When CCdMnTi$_{2}$ (I4/mmm) (on the lattice of Sc2MnCdC) is calculated with hybrid DFT (HSE06), the computed energy gap is 0.0 eV.

We ran DFT (PBEsol) on Pt3Ni5 (I-4m2) and found that its net magnetization is 0.6 Bohr magnetons per atom.

When Mo$_{5}$Ta$_{3}$ (Imm2) is calculated with DFT (PBEsol), the density of states N(E) averaged over approximately E$_{F}$ ± 0.2 eV is 0.487 states/eV per atom.

When Ni$_{3}$Ti$_{5}$ (P4/mmm) (+2.4% biaxial strain in the (001) plane) is calculated with DFT (PBEsol), the density of states N(E) averaged over approximately E$_{F}$ ± 0.2 eV is 1.101 states/eV per atom, the strain energy E$_{s}$ is 4.629 meV/atom and the mean biaxial stress (tension positive) is 2.642 GPa.

When RbKCu4Cl4I2 (Pm) (+4.5% biaxial strain in the (100) plane, other dimensions held) is calculated with hybrid DFT (HSE06), the average nearest-neighbor distance is 2.571 Å, the shortest center-to-vertex distance in the Cu coordination polyhedron is 2.385 Å and the distance from Cu to its farthest first-shell neighbor is 2.868 Å.

When Mg$_{4}$S$_{7}$Sn$_{3}$ (Imm2) (at 0.5 GPa) is calculated with GW (G0W0 from r2SCAN), the computed min. direct gap is 1.112 eV.

When Ge6H18F2N2Pd (C2/m) is calculated with mBEEF (remark: doubtful: it includes the strain energy of another functional's geometry), the ΔH$_{f}$ is -0.2 eV atom⁻¹.

We ran WC on Tl3SeO4F (I4/mcm) (on the lattice of K3SeO4F) and found that its computed energy gap is 2.6 eV.

We ran hybrid DFT (HSE06) on bismuth niobate (Cmc2$_{1}$) (-0.75% biaxial strain in the (001) plane) and found that its cell parameter a is 3.863 Å, its b-axis length is 15.04 Å, its c-axis lattice parameter is 5.695 Å, its crystal density is 7.346 g/cm^3, its average nearest-neighbor distance is 1.997 Å and its shortest center-to-vertex distance in the O coordination polyhedron is 1.830 Å. Measurements on unstrained BiNbO4 (phase not stated) find a density of 7.297 g/cm³ (from XRD lattice parameters).

When LaNiRuSn$_{2}$ (P4/nmm) is calculated with r2SCAN-L, the density of states N(E) averaged over approximately E$_{F}$ ± 0.2 eV is 0.569 states/eV per atom.

When Se$_{8}$Sn$_{2}$TiW (C2/m) is calculated with DFT (r2SCAN), the ΔH$_{f}$ is -0.6 eV atom⁻¹.

When AsP$_{2}$Sr (P$\bar{1}$) is calculated with DFT (PBEsol), the B$_{0}$ is 49 GPa.